Computed values

compound, case, functional, remark, result
OH-terminated m-HfO2(001) (7.6 bridging OH nm⁻²), "C atom (in C8H25HfN4; bonded to 3 H and N; C-N 1.47 Å; one of 2 alike) of reacted Hf(NMe2)4 (turned into C8H25HfN4 (with H from the slab, on Hf and O)), coverage 0.95 per nm²", PBEsol ΔSCF on r²SCAN+rVV10 geometries, not checked against measurements; other products may be lower, C 1s binding energy minus that of C bonded to 3 H and one N in Hf(NMe2)4 gas -1.03 eV
amorphous SiO2 with 4.1 OH per nm², "C atom (in a molecule with no bond to the surface; bonded to 2 H, C and P) of intact adsorbed BuPO3H2, coverage 0.69 per nm²", HSE06 ΔSCF on r²SCAN+rVV10 geometries, "not checked against measurements; one small patch, and a learned potential made the glass; the surface is metastable, as it has a lower form", "core-level C 1s binding-energy shift (relative to C bonded to 2 H, C and P in gaseous BuPO3H2) -0.42 eV"
clean Ru(0001), "C atom (in CH3; bonded to 3 H, and to 3 Ru of the surface) of reacted HfCp2Me2 (split into C11H13Hf (on Ru) and CH3 (on Ru)), coverage 0.99 per nm²", r²SCAN ΔSCF on r²SCAN+rVV10 geometries, not checked against measurements; other products may be lower, "core-level C 1s binding-energy shift (relative to C bonded to 3 H and Hf in gaseous HfCp2Me2, after adding the adsorbate-free surface's work function) 0.88 eV; initial-state part of the C 1s shift (relative to C bonded to 3 H and Hf in gaseous HfCp2Me2, after adding the adsorbate-free surface's work function) 3.61 eV; final-state (screening) part of the C 1s shift (relative to C bonded to 3 H and Hf in gaseous HfCp2Me2, after adding the adsorbate-free surface's work function) -2.73 eV"
clean (0001) face of Al2O3 in the alpha phase, "C atom (bonded to H and 2 C, and to Al of the surface; one of 2 alike) of intact adsorbed MgCp2, coverage 0.73 per nm²", r²SCAN ΔSCF on r²SCAN+rVV10 geometries, "not checked against measurements; partly dissociated, with a bond stretched by over 18%", "C 1s binding energy shift relative to C bonded to H, 2 C and Mg in gas-phase MgCp2 -0.96 eV; initial-state part of the C 1s shift (relative to C bonded to H, 2 C and Mg in gaseous MgCp2) -0.09 eV; final-state (screening) part of the C 1s shift (relative to C bonded to H, 2 C and Mg in gaseous MgCp2) -0.87 eV"
"Cl/Si(100)-(2×1) (1 ML, one Cl per dimer atom)", "C atom (in C2HF3O2; bonded to 2 O and C, and to Si of the surface) of reacted CF3COOH (inserted into a surface Si-Si bond), coverage 0.85 per nm²", r²SCAN ΔSCF on r²SCAN+rVV10 geometries, not checked against measurements; other products may be lower, chemical shift ΔEb of the carbon 1s binding energy relative to carbon bonded to 2 oxygen atoms and to carbon in CF3COOH vapour -3.32 eV; ΔBE_initial-state(C 1s) vs. C bonded to 2 O and C in CF3COOH(g) -0.23 eV; final-state contribution to the C 1s core-level shift relative to C bonded to 2 O and C in gas-phase CF3COOH -3.09 eV
clean Ir(111), "C atom (bonded to 3 H and C; one of 2 alike) of intact adsorbed iPrOH, coverage 0.98 per nm²", RPBE ΔSCF on r²SCAN+rVV10 geometries, not checked against measurements, "core-level C 1s binding-energy shift (relative to C bonded to 3 H and C in gaseous iPrOH, after adding the adsorbate-free surface's work function) -0.75 eV"
"p(2×1)-O/Mo(110) (0.5 ML, threefold hollow)", "C atom (bonded to H, 2 C and Ru; one of 5 alike) of intact adsorbed RuCpEt(CO)2, coverage 0.89 per nm²", PBEsol ΔSCF on r²SCAN+rVV10 geometries, not checked against measurements, "core-level C 1s binding-energy shift (relative to C bonded to H, 2 C and Ru in gaseous RuCpEt(CO)2, after adding the adsorbate-free surface's work function) -1.06 eV"
4H-SiC with SiO2 films on its polar faces, C atom (bonded to 1 H at 1.11 Å and 3 Si at 1.90 to 1.91 Å; bonded to the added H; 3.6 Å into the 4H-SiC from the interface at the Si face (0001) of 4H-SiC) at interstitial H (charge +1; 4.5 Å into the 4H-SiC from the interface at the Si face (0001) of 4H-SiC) in a stack, HSE06 ΔSCF, atoms' shifts narrowly missed their lab check; one small model of the interface, ΔBE(C 1s) vs. the interior average of defect-free 4H-SiC 1.30 eV
bare C54-TiSi2(001), "C atom (in C6H7; bonded to 3 C, and to Ti of the surface) of reacted Pt(MeCp)Me3 (split into C3H9Pt (on Si and Ti) and C6H7 (on Ti)), coverage 0.64 per nm²", PBEsol ΔSCF on r²SCAN+rVV10 geometries, "not checked against measurements; the thin slab distorts; the surface is metastable, as it has a lower form; other products may be lower", "core-level C 1s binding-energy shift (relative to C bonded to 3 C and Pt in gaseous Pt(MeCp)Me3, after adding the adsorbate-free surface's work function) -2.05 eV"